We ran SCAN+rVV10 on Ag3AsSe4 (P-43m, #215) and found that its volume is 25.6 Å³/atom. When Ba2BiSbO6 (R-3, #148) is calculated with DFT-HSE06, the computed Eg^dir is 3.853 eV. We ran DFT-PBEsol on Ti3HfAl2C2 (P3m1) and found that its DOS within ~0.2 eV of EF is 0.328 states/eV per atom, its Voigt–Reuss–Hill shear modulus is 116.3 GPa, its Hill-averaged Young's modulus is 274.6 GPa, its c11 is 311.4 GPa, its c12 is 64.43 GPa and its c13 is 66.36 GPa. When TiMo5Al2C4 (P3m1, #156) is calculated with mBEEF, the computed band gap is 0.00 eV. We ran DFT-r2SCAN on Zr2Pt2GaSb (I-42d) (+2.4% uniaxial strain along [110]) and found that its lattice constant a is 6.355 Å, its unit-cell edge length c is 12.45 Å, its density ρ is 10.10 g cm⁻³, its average nearest-neighbor distance ⟨dNN⟩ is 2.681 Å, its smallest first-neighbour distance of platinum is 2.659 Å and its largest Pt–ligand distance in the first coordination shell is 2.813 Å. When InGa4P2Sb3 (R3m, #160) (at 1 GPa) is calculated with DFT-r2SCAN, the relative volume variation is -1.587 %. We ran DFT-PBEsol on Sc2CoIn (P4/mmm) and found that its DOS within ~0.2 eV of EF is 0.505 states/eV per atom, its ⟨vF⟩ is 4.285 10⁵ m/s, its spin polarisation of the electronic states near the Fermi level is 5.84 % and its largest local spin magnetic moment μ_spin is 0.803 μ_B. When HgGa4P4Se (R3m, #160) is calculated with MS0, the volume is 21.8 Å³/atom.